formula; space group; case; theory; remark; result; observed
In2Ga3As4Sb; I-4m2, #119; uniaxially strained by +2% along [100]; PBEsol; -; average volume per atom 26.2 Å³ per atom; -
NbSn; R-3m; -; PET-OMat-S (machine-learned potential); -; ΔH_f 0.09 eV atom⁻¹; -
Pb4Sb6S13; P1, #1; pressurized to 1.5 GPa; HSE06; -; calculated bandgap energy 1.43 eV; -
ZrTi2Se6; C2/m; -; vdW-DF-cx; -; DOS within ~0.2 eV of E_F 0.203 states/eV per atom; -
V11Mn; Immm; -; r2SCAN; -; average volume per atom 13.0 Å³ per atom; -
Ni-Cu-Ga compound Ni3Cu3Ga2; Pmmm, #47; -; PBEsol+DMFT; -; "largest persistent d-electron local moment in the paramagnet 0.051 μB; maximum instantaneous local moment of a d shell 0.983 μB; QP mass enhancement 1.224"; -
51R-SiC; R3m; -; LDA; doubtful: it includes the strain energy of another functional's geometry; ΔH_f -0.25 eV atom⁻¹; SiC (cubic, beta, F-43m): formation enthalpy -65.3 kJ/mol (298.15 K)
cobalt nickel boride (Co3Ni5B8); Cm, #8; -; r2SCAN; -; "volumetric mass density 7.413 g/cm^3; mean nearest-neighbor separation 1.941 Å; unit-cell parameter a 7.784 Å; b 5.932 Å; lattice parameter c 5.402 Å; cell angle beta (conventional cell) 90.19 deg"; -
Pt-In compound Pt2In; P6_3/mmc, #194; biaxial ε_∥ = -2%, (0001) plane; MS0; -; "DOS within ~0.2 eV of E_F 0.286 states/eV per atom; E_strain 20.29 meV per atom; mean biaxial stress (tension positive) -10.21 GPa"; -
CdZrSi2O7; C2; -; MACE-MPA-0 (machine-learned potential); -; lowest optical-branch frequency at the BZ center (negative for an imaginary mode) 15.25 cm-1; -
beta-U2N3; -; -; LDA; -; ΔH_f -1.57 eV atom⁻¹; U2N3 (Ia-3): formation enthalpy -169.4 kcal/mol (298 K, dissociation pressure)
gallium aluminum arsenide (Ga5Al3As8); R3m, #160; +1% axial strain along [11-20] at fixed cross-section; r2SCAN; -; calculated bandgap energy 1.11 eV; -
manganese palladium nitride (Mn7PdN2); P4/mmm, #123; -; PBEsol; "not the ground state; doubtful"; "DOS within ~0.2 eV of E_F 0.937 states/eV per atom; spin polarisation near the Fermi level -28.09 %; highest spin moment of any atom 3.106 μB"; -
CaPO3; R-3, #148; -; PBEsol; -; m_e* 0.45 m_0; -
iron cobalt nickel boride (Fe2CoNiB4); Amm2, #38; biaxial ε_∥ = +0.5%, (010) plane; PBEsol+DMFT; -; "largest persistent d-electron local moment in the paramagnet 0.541 μB; maximum instantaneous local moment of a d shell 1.767 μB; QP mass enhancement 1.915"; -
cesium tin lead selenide (Cs2SnPbSe6); P1, #1; biaxial ε_∥ = +1%, (001) plane; PBEsol; -; average volume per atom 35.3 Å³ per atom; -